Within LAK on r2SCAN geometries, an In atom (neighbours O at 2.07, 2.07, 2.11, 2.22 and 2.27 Å; nearest metal Zn at 3.18 Å; 3.2 Å from the defect) at interstitial H (charge 0; as H on metal; nearest metals Zn at 1.7 Å, Zn at 1.7 Å, Ga at 2.8 Å, In at 3.1 Å and In at 3.2 Å) in amorphous InGaZnO4 cooled from the melt at 3 K/ps (remark: a learned potential made the glass; the structure isn't a minimum in HSE06; the isotropic part lacks core polarization; this form is never the stable one in HSE06) is found to have a ¹¹⁵In isotropic hyperfine coupling constant of -67.9 MHz, a principal value of A(¹¹⁵In) with the smallest magnitude of -65.4 MHz, an intermediate-magnitude principal value of the ¹¹⁵In hyperfine tensor of -67.9 MHz and an A_max(¹¹⁵In) (hyperfine principal value of largest magnitude) of -70.5 MHz.
Interstitial Au (Au_i) in indium(III) arsenide was studied in DD-RSH-CAM, where its distance between Au and its nearest neighbor As in the +1 charge state equals 2.61 Å.
a free-standing (001) film of 6 cation layers cut from tetragonal (P42/nmc) HfO2 (indexed on a 3.6 × 3.6 × 5.2 Å cell, with 2 × (O replaced by NH) on each face per 25 Å² cell) was studied in HSE06 on r2SCAN+rVV10 geometries (remark: this method missed its lab check; it may have no barrier to the lower form; sensitive to the arrangement of H; only metastable; the k-mesh can miss a band edge), where its IE from the bulk valence band edge (two-face mean) equals 7.15 eV.
Within HSE06 on r2SCAN geometries, diamond-structure Ge (Fd-3m) in which Ga replaces 1.85% of the atoms (N_Ga = 8.1×10²⁰ cm⁻³) (periodically repeated neutral dopants, lattice constants fixed at the undoped r2SCAN values, no SOC, L-point conduction band edge) (remark: not checked against measurements; the band edge that is followed isn't the host's outermost in this method) is found to have a theoretical undoped host band gap of 0.752 eV.
The Ti-vacancy pair (Ti_Si–Va_N) in beta-silicon nitride (space group P6_3/m) (charge 0, spin 1/2, on the N site with 3 Si at a mean 1.73 Å, about Cs symmetry, nucleus: Si with 3 N at 1.73 to 1.77 Å, 2.66 Å from the atom with the most spin) was studied in r2SCAN on HSE06 geometries (remark: the isotropic part lacks core polarization), where its ²⁹Si a_iso equals -166 MHz and its ²⁹Si anisotropic HFCC A_aniso (A∥ = A_iso + 2A_aniso) equals -14.0 MHz.
Within DFT-PBEsol, monoclinic P21/c Hf0.5Zr0.5O2 with 6.25% cation-site La doping and 1.56% of O sites vacant for charge compensation (Hf15Zr15La2O63 SQS supercell, one configuration, matched to the polar phase's (001) plane at -2% biaxial strain, own lowest-energy orientation) (remark: not checked against measurements) is found to have a shortest cell edge in the pseudocubic setting of 4.959 Å, a bpc (apc ≤ bpc ≤ cpc) of 5.166 Å and a length of the longest pseudocubic cell edge of 5.367 Å.
Ru(10-15) bearing an acac adlayer (1.69 nm² cell, acac: acetylacetonate) was studied in optB88-vdW//rev-vdW-DF2 (remark: not checked against measurements; a forced packing, past saturation), where its ΔEf per adsorbate at θ = 4.7 nm⁻² (ref. CH4(g), H2O(g), H2(g)) equals 4.21 eV.
Within rev-vdW-DF2 on r2SCAN+rVV10 geometries, the reaction Hf-O + HCl → Hf-Cl + H-O of one molecule with one Hf-O bond in amorphous phase of HfSiO4 (typical-bond average, N = 2) (remark: barely checked against measurements; a learned potential made the glass; probably about 0.2 eV too low, to judge by coupled cluster on molecules; the search is unsure in glasses with a metal; many such bonds gave no path; the molecule may have easier ways to react; at some sites the attacked bond doesn't fully break) is found to have a transition-state energy relative to the gas-phase molecule and pristine glass of 0.86 eV.
An O atom (bonded to 2 In and 1 Zn; 3.95 Å from the defect) at an O vacancy holding two H (charge +2; as one H on metal and a hydroxyl; the missing O was bonded to 1 In, 1 Ga and 2 Zn; nearest metals Zn at 1.8 Å, Zn at 2.0 Å, Ga at 2.2 Å, In at 2.9 Å and Zn at 3.3 Å) in a-InGaZnO (In:Ga:Zn = 2:1:2) was studied in LAK on r2SCAN geometries (remark: such values missed their lab check; a learned potential made the glass), where its ¹⁷O quadrupolar coupling constant C_Q equals 3.83 MHz.
orthorhombic CaIr2B2 (space group Fddd) (crystal structure from r²SCAN, cell edges a, b, c in order of increasing length) was studied in PBEsol + Boltzmann transport with a constant mean free path (remark: not checked against measurements), where its transverse orbital magnetoresistance ratio averaged over three axes for field times mean free path of 100 T nm equals 1.7 %, its transverse orbital magnetoresistance ratio averaged over three axes for field times mean free path of 1000 T nm equals 53 %, its orbital LMR at B × MFP = 100 T nm (mean of three axes) equals 0.85 % and its orbital LMR at B × MFP = 1000 T nm (mean of three axes) equals 15 %.
One impact of a neutral 5 eV Cl atom on Si(100)-(2×1):Cl with one Cl per dimer Si atom (incident along the normal, aimed at a point 0.1 Å from the highest Si atom, on a line that passes 0.75 Å from Cl 1.9 Å above the top and 0.10 Å from Si at the top, slab at 0 K) was studied in r2SCAN molecular dynamics (remark: one trajectory, not a mean), where its kinetic energy of the remaining atoms at the end of the simulation (345 fs) equals 2.78 eV, its change in potential energy ΔU at the end of the trajectory, t = 345 fs equals 1.75 eV and its heat carried away to the surrounding material via damping during the entire 345 fs simulation equals 0.37 eV.
Within rev-vdW-DF2//r2SCAN+rVV10, the etch step Cl2(g) → Cl (near the surface, with no covalent bond to it) + Cl (on its neighbour Ge), with the surface's Ge-Ge parted (the first reaction of Cl2 near the Ge-Ge back bond of (*Ge)3GeCl) on Ge(111) covered by 1 ML Cl (one per top Ge atom) (A = 1.25 nm² per surface cell) (remark: not checked against measurements) is found to have a pre-reaction adsorption energy, negative for a bound state of -0.14 eV.
gaseous OsO3F2 (name: difluorotrioxoosmium) was studied in binary-encounter-Bethe (BEB) theory on Hartree-Fock orbitals with an ωB97M-V threshold (remark: not checked against measurements; its ionization threshold is unsure; Hartree-Fock's electronic state may differ from DFT's), where its total electron ionization cross section at 15 eV equals 0.0759 Å², its total electron ionization cross section at 20 eV equals 0.862 Å², its total electron ionization cross section at 30 eV equals 3.51 Å², its total electron ionization cross section at 50 eV equals 6.58 Å², its total electron ionization cross section at 70 eV equals 7.92 Å² and its total electron ionization cross section at 100 eV equals 8.60 Å².
Within B2GP-PLYP-D3(BJ)//ωB97X-D3(BJ), the dissociative attachment of a free electron to CoS2 (gas phase, products CoS⁻ and S) (remark: not checked against measurements; a ground state's spin is unsure) is found to have an Eth (thermochemical, 0 K) of 0.82 eV.
ThCr2Si2-type SrPd2Sb2 (r2SCAN lattice parameters and atomic positions) was studied in r2SCAN + SOC + Boltzmann transport with a constant mean free path (remark: the same calculation in r2SCAN missed its lab check), where its 295 K Hall concentration (unsigned, from the mean Hall coefficient) equals 12.8 ×10²² cm⁻³ and its Hall mobility per nm of mean free path at 295 K equals 0.311 cm²/(V s).
Within ωB97M-V//ωB97X-D3(BJ), the gas-phase ion-pair formation e⁻ + Se(NH2)(OiPr) → Se(NH2)⁻ + OiPr⁺ (rearranged) + e⁻ (remark: not checked against measurements) is found to have an Eth (thermochemical, 0 K) of 6.50 eV.
An N atom (in C2H6N; bonded to 2 C, and to C of the surface) of reacted Sn(NMe2)4 (split into C7H21N3Sn (with CH3 from the slab, with no bond to the surface) and C2H6N (on Si)) on α-cristobalite SiO2(101) with 4.9 Si-CH3 per nm² (coverage 0.61 per nm²) was studied in HSE06 ΔSCF on r2SCAN+rVV10 geometries (remark: its lab check passed, but had no case like this; other products may be lower), where its EB(N 1s) (adsorbate-free surface E_vac = 0, calibrated to one experimental line) equals 404.92 eV.
Si3Ge (P-4m2) with a substitutional In concentration of 7.5×10²⁰/cm³ (6.25% of Ge lattice sites) (non-SOC calculation, ordered alloy host at its undoped r2SCAN lattice constants, periodic neutral impurity array) was studied in HSE06 on r2SCAN geometries (remark: not checked against measurements), where its VBM shift upon doping, with host-core alignment equals 0.201 eV, its retained spectral weight at the valence band maximum (VBM) equals 90 %, its In contribution to the valence band maximum equals 5.8 %, its CBM energy of the doped crystal relative to the pristine CBM, after alignment at the host cores equals 0.060 eV, its band-unfolding weight of the CBM state equals 97 % and its projection of the CBM state onto In equals 3.0 %.
Within PBE0-D3(BJ) on r2SCAN+rVV10 geometries, the reaction Si-N + HBr → Si-Br + H-N of one molecule with one Si-N bond in amorphous Si2N2O (at one 1.73 Å bond picked for a low transition state, with the attacked Si bonded to 1 O and 3 N, and the leaving N to 3 Si at angles of 93° and 156° to the bond) (remark: a learned potential made the glass; the highest of 2 saddles; the attacked bond doesn't fully break; a higher saddle may lie on the way) is found to have a theoretical electronic gap of the cell at k = 0 in the transition state (TS) of 4.94 eV.
Within rev-vdW-DF2, the HfNBr adsorbate on the Hf/N-terminated HfN(100) facet is found to have a minimum bond length from adsorbed-species hafnium to surface nitrogen of 2.09 Å, a shortest bond between an Hf atom of the adsorbate and an Hf atom of the surface of 2.98 Å, a minimum bond length from adsorbed-species bromine to surface hafnium of 2.84 Å, a minimum bond length from adsorbed-species nitrogen to surface hafnium of 1.96 Å, a Hf–Br bond length in the adsorbate of 2.74 Å and a Hf–N bond length in the adsorbate of 1.91 Å.
the gas-phase reaction W(NtBu)2(NMe2)2 → W(NtBu)2(NMe2) + NMe2 was studied in a collision-limit estimate on ωB97M(2)//PBE0-D3(BJ) (remark: not checked against measurements), where its upper-limit estimate of log10(k∞ / s⁻¹) at T = 200 °C equals -19.4, its upper-limit estimate of log10(k∞ / s⁻¹) at T = 300 °C equals -12.5 and its upper-limit estimate of log10(k∞ / s⁻¹) at T = 400 °C equals -7.6.
1T-NiTe2 (space group P-3m1) was studied in r2SCAN + Boltzmann transport with electron-phonon scattering (remark: this method missed its lab check on Hall coefficients for a constant mean free path; without dispersion, so weakly bound layers or chains may lie too far apart), where its ordinary RH at 295 K (H ∥ a, low-field limit, negative if electron-like) equals -1.13 ×10⁻¹⁰ m³/C, its 295 K low-field ordinary Hall coefficient (B along c, electrons negative, holes positive) equals -2.63 ×10⁻¹⁰ m³/C, its ordinary Hall coefficient R0 in the weak-field limit at 295 K, averaged over directions (negative for electron-like carriers) equals -1.63 ×10⁻¹⁰ m³/C and its phonon-limited Hall mobility at 295 K from direction-averaged transport coefficients equals 6.4 cm²/(V s).
Within DFT (LDA), ZrO2 in the tetragonal P42/nmc structure with Sc replacing 6.25% of the cations, charge-balanced by vacancies on 1.56% of the O sites (Zr30Sc2O63 SQS supercell, one configuration, matched to the polar phase's (111) plane at +3% biaxial strain, own lowest-energy orientation) (remark: not checked against measurements; the tetragonal cell is distorted, and is tetragonal only on average) is found to have a shortest cell edge in the pseudocubic setting of 5.079 Å, a bpc (apc ≤ bpc ≤ cpc) of 5.096 Å and a length of the longest pseudocubic cell edge of 5.180 Å.
The reaction YCl2* + F* + SiCl4(g) → YCl3* + SiFCl3(g) at a top Y atom (originally bonded to 3 O and 3 F) on fluorinated bixbyite Y2O3(111), with 3.1 F per nm² (1.94 nm² cell) was studied in HSE06-D3(BJ)//r2SCAN+rVV10 (remark: not checked against measurements; a state may be metastable), where its energy change on ligand uptake equals -0.50 eV.
ZrO2 in the tetragonal P42/nmc structure with Mn replacing 6.25% of the cations, charge-balanced by vacancies on 3.12% of the O sites (relaxed lattice parameters and positions (zero stress), one Zr30Mn2O62 SQS, no configurational averaging) was studied in hybrid DFT (HSE06) (remark: the same calculation in r2SCAN+rVV10 missed its lab check), where its εr^S (static, mean) equals 41.9, its smallest principal component of the clamped static dielectric tensor equals 20.7, its median principal value of the static relative permittivity tensor, constant strain equals 50.0 and its highest principal static k value at fixed strain equals 55.1.
Within r2SCAN+rVV10, zinc- and zirconium-codoped wurtzite AlN, with 16.7% and 16.7% of cation sites occupied, respectively ((0001) film, +2% epitaxial strain, one Al32Zn8Zr8N48 SQS supercell, single-domain state) is found to have an e33 (clamped-ion) of -0.49 C/m², a piezoelectric tensor component e33, internal-displacement contribution of 3.14 C/m² and a clamped-ion elastic stiffness C33 of 379 GPa.
gaseous Ni(PF3)4 (name: tetrakis(trifluorophosphine)nickel) was studied in B2GP-PLYP-D3(BJ)//ωB97X-D3(BJ) (remark: not checked against measurements), where its AEA equals 0.55 eV and its anion vertical electron detachment energy (VEDE) equals 3.44 eV.
Within optB88-vdW//rev-vdW-DF2, *N2H4 + *F → *NH2NH + *HF on Rh(111) (remark: the same calculation in rev-vdW-DF2 missed its lab check; a lower minimum lies just before the saddle) is found to have an E_act vs. separately adsorbed reactants of 0.04 eV.
ZnClI → ZnCl + I (gas phase) was studied in CCSD(T)//ωB97X-D3(BJ) (remark: not checked against measurements), where its bond cleavage energy at 0 K equals 3.30 eV.
Within HSE06 on r2SCAN geometries, an O atom (bonded to 3 In and 1 Ga; 3.32 Å from the defect) at an O vacancy (charge 0; the missing O was bonded to 1 In and 2 Ga; nearest metals Ga at 1.7 Å, Ga at 1.7 Å, In at 2.5 Å, In at 2.9 Å and Ga at 3.2 Å) in indium gallium oxide (amorphous, 1 In per 1 Ga) (remark: such values missed their lab check; a learned potential made the glass) is found to have a ¹⁷O quadrupolar coupling constant C_Q of -3.12 MHz.
Within r2SCAN+rVV10, the etch step *MoOCl2 + *Cl → MoOCl3(g) (the Mo is an adatom, and takes Cl from the terrace) on Mo(110) with 3.6 Cl per nm² on its terrace (1.12 nm² cell) (remark: not checked against measurements; a structure isn't fully relaxed; the open-shell product is less sure) is found to have a negative of the adsorption energy of the gaseous product in its most stable adsorbed form found of 5.59 eV.
Within DFT-PBEsol, randomly located nitrogen vacancy defects (V_N) in hexagonal tantalum mononitride (space group P-6m2) (concentration 12% on the nitrogen sublattice, 5.9 per 100 sites overall) is found to have a d_min(N–N) of 2.84 Å, a shortest N–Ta distance of 2.17 Å and a d_min(Ta–Ta) of 2.81 Å.